First-principles data

When a surface Si atom (bonded to 3 N; 0.2 Å below the adsorbate-free surface's top heavy atom; Si-N 1.64 to 1.68 Å) beside reacted SiCl4 (split into Cl2Si (on N) and 2 × Cl (on Si)) on bare β-Si3N4 (10-10) surface (0.76 nm⁻² coverage) is calculated with r2SCAN ΔSCF on r2SCAN+rVV10 geometries (remark: its lab check passed, but had no case like this; other products may be lower), the EB(Si 2p3/2) (adsorbate-free surface E_vac = 0, calibrated to one experimental line) is 108.06 eV, the Si 2p3/2 relative binding energy (substrate line set to zero) is 0.67 eV, the initial-state Si 2p3/2 chemical shift referenced to the substrate signal is 0.69 eV and the Si 2p3/2 final-state shift vs. the substrate line is -0.02 eV.
We ran HSE06 ΔSCF on r2SCAN+rVV10 geometries on a surface Si atom (bonded to F, and to 2 F and N of the adsorbate; 0.4 Å below the adsorbate-free surface's top heavy atom) beside reacted NF3 (split into N (on Si) and 3 × F (on Si)) on Si(100)-(2×1), with one F on each dimer atom (coverage 0.85 per nm²) (remark: other products may be lower) and found that its EB(Si 2p3/2) (adsorbate-free surface E_vac = 0, calibrated to one experimental line) is 109.85 eV and its Si 2p3/2 relative binding energy (substrate line set to zero) is 4.13 eV.
When a surface Si atom (bonded to 2 Ge, and to N of the adsorbate; level with the adsorbate-free surface's top heavy atom) beside intact adsorbed NH on (2×1)-reconstructed Si0.5Ge0.5(100) with each dimer atom capped by a single H (0.82 nm⁻² coverage) is calculated with r2SCAN ΔSCF on r2SCAN+rVV10 geometries (remark: one random arrangement of the alloy; at best metastable, as a reacted form is lower; a bond of the surface opens), the EB(Si 2p3/2) (adsorbate-free surface E_vac = 0, calibrated to one experimental line) is 104.34 eV, the Si 2p3/2 relative binding energy (substrate line set to zero) is 0.39 eV, the initial-state Si 2p3/2 chemical shift referenced to the substrate signal is -0.13 eV and the Si 2p3/2 final-state shift vs. the substrate line is 0.52 eV.
When a Si atom (in C3H9Si; bonded to 3 C, and to O of the surface) of reacted SiMe3F (split into C3H9Si (on O) and F (on Hf)) on clean monoclinic HfO2(-111) slab (0.76 nm⁻² coverage) is calculated with PBEsol ΔSCF on r2SCAN+rVV10 geometries (remark: its lab check passed, but had no case like this; other products may be lower), the EB(Si 2p3/2) (adsorbate-free surface E_vac = 0, calibrated to one experimental line) is 106.04 eV.
When a surface Si atom (bonded to 2 Si and 4 Ti, and to Ti of the adsorbate; 0.1 Å below the adsorbate-free surface's top heavy atom) beside reacted Ti(NEtMe)4 (split into C9H24N3Ti (on Si and Ti) and C3H8N (on Ti)) on bare (001) surface of C54-TiSi2 (0.64 nm⁻² coverage) is calculated with RPBE ΔSCF on r2SCAN+rVV10 geometries (remark: its lab check passed, but had no case like this; the thin slab distorts; the surface is metastable, as it has a lower form; other products may be lower), the Si 2p3/2 BE (vs. EF, one-point calibration to experiment) is 99.04 eV and the Si 2p3/2 relative binding energy (substrate line set to zero) is -0.03 eV.
We ran PBEsol ΔSCF on r2SCAN+rVV10 geometries on a Si atom (bonded to N and 3 C; one of 2 alike) of intact adsorbed SiMe3(NHSiMe3) on bare InP(110) (coverage 0.68 per nm²) (remark: its lab check passed, but had no case like this) and found that its EB(Si 2p3/2) (adsorbate-free surface E_vac = 0, calibrated to one experimental line) is 106.01 eV.
We ran PBEsol ΔSCF on r2SCAN+rVV10 geometries on a surface Si atom (bonded to 3 O, and to C of the adsorbate; 2.3 Å below the adsorbate-free surface's top heavy atom) beside reacted GaMe3 (split into C2H6ClGa (with Cl from the slab, with no bond to the surface) and CH3 (on Si)) on (101) face of alpha-cristobalite (SiO2) bearing 4.9 chlorine atoms per square nanometer (0.61 nm⁻² coverage) (remark: its lab check passed, but had no case like this; other products may be lower) and found that its EB(Si 2p3/2) (adsorbate-free surface E_vac = 0, calibrated to one experimental line) is 107.96 eV and its Si 2p3/2 relative binding energy (substrate line set to zero) is -0.81 eV.
When a Si atom (bonded to 3 O and C, and to O of the surface) of intact adsorbed Si(nPr)(OMe)3 on hydroxylated monoclinic ZrO2 (-111) facet with 4.5 μ-OH groups per nm² (0.75 nm⁻² coverage) is calculated with r2SCAN ΔSCF on r2SCAN+rVV10 geometries (remark: its lab check passed, but had no case like this; a bond of the surface opens), the EB(Si 2p3/2) (adsorbate-free surface E_vac = 0, calibrated to one experimental line) is 107.26 eV.
We ran PBEsol ΔSCF on r2SCAN+rVV10 geometries on a surface Si atom (bonded to 3 C, and to Cl of the adsorbate; 0.1 Å below the adsorbate-free surface's top heavy atom; one of 2 alike) beside reacted SiH2Cl2 (split into ClH2Si (on C and Si) and Cl (on Si)) on bare 4H-SiC(11-20) (coverage 0.93 per nm²) (remark: its lab check passed, but had no case like this; other products may be lower) and found that its EB(Si 2p3/2) (adsorbate-free surface E_vac = 0, calibrated to one experimental line) is 105.87 eV and its Si 2p3/2 relative binding energy (substrate line set to zero) is 0.30 eV.
When a Si atom (bonded to 2 F, and to O and Ru of the surface) of intact adsorbed SiF2 on Ru(0001) surface with a 1/4 ML p(2×2) oxygen adlayer in hcp hollow sites (0.99 nm⁻² coverage) is calculated with r2SCAN ΔSCF on r2SCAN+rVV10 geometries (remark: its lab check passed, but had no case like this; a bond of the surface opens), the Si 2p3/2 BE (vs. EF, one-point calibration to experiment) is 100.93 eV.
We ran HSE06 ΔSCF on r2SCAN+rVV10 geometries on a Si atom (in a molecule with no bond to the surface; bonded to 2 N and 2 C) of intact adsorbed SiMe2(NMe2)2 on hydroxylated α-Al2O3(0001) termination with 15.3 μ-OH/nm² (0.73 nm⁻² coverage) (remark: its lab check passed, but had no case like this) and found that its EB(Si 2p3/2) (adsorbate-free surface E_vac = 0, calibrated to one experimental line) is 105.58 eV.